DFT results

hybrid DFT (HSE06) gives MgS [P42/mnm] a calculated E$_{g}$ (direct) of 4.494 eV.
rev-vdW-DF2 predicts that Ca$_{2}$PtAu [Amm2] has an average volume per atom of 24.0 Å^3/atom.
DFT (r2SCAN) gives CoNiVSi$_{3}$ [I2$_{1}$2$_{1}$2$_{1}$] an average volume per atom of 13.0 Å^3/atom.
WC predicts that CsRbZnSe [F-43m] has a ΔH$_{f}$ of -0.55 eV/atom.
DFT (r2SCAN) predicts that BiNbO4 [P2/c] has a ΔH$_{f}$ of -2.29 eV/atom.
AM05 gives Zn2GeSiN4 [I-42m] (-3% uniaxial strain along [001]) an energy relative to the unstrained structure of 5.913 meV/atom and a uniaxial stress σ (positive in tension) of -5.567 GPa.
r2SCAN+rVV10 gives SrCuGe$_{3}$ [I4mm] (cell parameters taken from SrPtGe$_{3}$) a N(E) within ~0.2 eV of E$_{F}$ of 0.221 states/eV per atom.
PET-OMAD-S (machine-learned potential) gives TaVB$_{4}$ [P6/mmm] an average volume per atom of 8.4 Å^3/atom.
HSE06+D3(BJ) gives Hf4TeSe3 [I4mm] a ΔH$_{f}$ of -1.21 eV/atom.
PET-OMat-S (machine-learned potential) gives Fe$_{2}$CrCSn [P4/mmm] (ε_[001] = -1.5%, uniaxial) (remark: without LO-TO splitting) a maximum zone-center phonon frequency (no LO-TO splitting) of 672 cm^-1.
r2SCAN+D4 predicts that Cs$_{2}$SrCdCl$_{6}$ [Fm-3m] (-0.8% (110) biaxial strain) (remark: without LO-TO splitting) has a maximum zone-center phonon frequency (no LO-TO splitting) of 292 cm^-1.
DFT-LDA predicts that W$_{2}$P$_{3}$ [P-6m2] has a N(E) within ~0.2 eV of E$_{F}$ of 0.244 states/eV per atom.
hybrid DFT (HSE06) gives Ag$_{2}$HgGeTe$_{4}$ [I-42m] (remark: doubtful: the gap is so narrow that the bands may be inverted) a hole effective mass (harmonic mean over directions) of 0.086 mₑ.
hybrid DFT (HSE06) gives BeCd$_{2}$STe$_{2}$ [P6$_{3}$mc] a calculated bandgap of 1.19 eV.
BEEF-vdW predicts that Sr$_{2}$PtAl [R3m] has an average volume per atom of 34.5 Å^3/atom.
DFT-LDA predicts that Al$_{2}$SnSe [I-42d] (remark: doubtful: it includes the strain energy of another functional's geometry) has a ΔH$_{f}$ of -0.21 eV/atom.
Stillinger-Weber (force field) gives Hg$_{3}$ZnTe$_{4}$ [Amm2] (at 1 gigapascals) an average volume per atom of 31.6 Å^3/atom.
PET-OMAD-S (machine-learned potential) gives IrPtAl$_{2}$ [Cmme] a bulk modulus B$_{0}$ of 199 GPa.
DFT (PBEsol) gives TiAgB [Cmcm] (+1.2% (100) biaxial strain) an average volume per atom of 12.4 Å^3/atom.
rSCAN gives SnCd4S2Te3 [R3m] a calculated bandgap of 0.62 eV.
MACE-MPA-0+D3(BJ) (machine-learned potential) predicts that Mg$_{2}$Ga$_{2}$O$_{5}$ [R3m] has a bulk modulus B$_{0}$ of 157 GPa.
SevenNet-0 (machine-learned potential) predicts that TaW$_{3}$ [Immm] has a polycrystalline shear modulus in the Voigt-Reuss-Hill approximation of 58.50 GPa, a Young's modulus E in the Hill approximation of 164.8 GPa, an isotropic Poisson ratio (VRH) of 0.409, a longitudinal acoustic velocity (polycrystalline average) of 4.558 km s⁻¹, a polycrystalline transverse sound velocity of 1.788 km s⁻¹ and a Debye temperature Θ$_{D}$ from the average sound velocity of 236.4 K.
DFT (r2SCAN) gives GeSi$_{11}$ [Pmm2] a hole effective mass (harmonic mean over directions) of 0.227 mₑ, a polycrystalline shear modulus in the Voigt-Reuss-Hill approximation of 68.37 GPa, a Young's modulus E in the Hill approximation of 165.6 GPa, an isotropic Poisson ratio (VRH) of 0.211 and an empirical Vickers hardness estimate of 10.32 GPa.
DFT (PBEsol) predicts that MgHgTe2 [Pmn21] has a ΔH$_{f}$ of -0.42 eV/atom.